Compound, Case, Functional, Remark, Result
near-interface V_As in a pseudomorphic Al₀.₂₅Ga₀.₇₅As/GaAs(001) heterostructure, "9.2 Å into the GaAs from interface 1, at a site bonded to 4 Ga", DFT-HSE06, one site in one model; one charge is only metastable; this method missed its lab check, vertical level above valence band of GaAs (charge +2 to +1) 0.39 eV; relaxation energy after the vertical transition (charge +2 to +1) 0.62 eV; mass-weighted displacement ΔQ between the charge states (+2/+1) 11.6 amu^½ Å
interstitial H near the interface of HfO2 on GaAs(110), "0.2 Å into the GaAs from interface 2, the lower (110) face of GaAs against HfO2, bonded to 1 O at charge +1, bonded to 2 Hf at charge -1", DFT-HSE06, one site in one model; one charge is only metastable; this method missed its lab check; includes rebonding, vertical level above valence band of GaAs (charge 0 to +1) -0.09 eV; relaxation energy after the vertical transition (charge 0 to +1) 1.59 eV; mass-weighted displacement ΔQ between the charge states (+1/0) 7.4 amu^½ Å